Calculated properties

Within r2SCAN meta-GGA, monoclinic CuAu5Ag4 (space group P2/m) is found to have a density of 14.58 g cm⁻³, an average nearest-neighbor distance ⟨dNN⟩ of 2.777 angstrom, a lattice parameter a of 7.092 angstrom, a b-axis length of 2.901 angstrom, a lattice parameter c of 8.398 angstrom and a β angle of the conventional unit cell of 102.8 degrees. Within r2SCAN meta-GGA, Al5NP4 (space group Imm2) is found to have a density of 2.515 g cm⁻³, an average nearest-neighbor distance ⟨dNN⟩ of 2.184 angstrom, a lattice parameter a of 3.703 angstrom, a b-axis length of 18.75 angstrom, a lattice parameter c of 5.189 angstrom and a mean Al NN distance of 2.118 angstrom. Within DFT (PBEsol), orthorhombic Cu2Y3GdO8 (space group Amm2) is found to have a density of 6.616 g cm⁻³, an average nearest-neighbor distance ⟨dNN⟩ of 2.095 angstrom, a lattice parameter a of 5.416 angstrom, a b-axis length of 5.416 angstrom, a lattice parameter c of 11.62 angstrom and an average bond length from Gd to its 4 closest atoms of 2.251 angstrom. Zr2Ti3O5 (space group C2/m) was studied in r2SCAN meta-GGA, where its density equals 5.631 g cm⁻³, its average nearest-neighbor distance ⟨dNN⟩ equals 2.103 angstrom, its lattice parameter a equals 9.558 angstrom, its b-axis length equals 4.320 angstrom, its lattice parameter c equals 6.014 angstrom and its β angle of the conventional unit cell equals 105.3 degrees.